DFT results

PET-MAD-S 1.6 (machine-learned potential) predicts that Sc2Se4Sn (I-4m2, #119) has a mean atomic volume of 25.3 A^3/atom.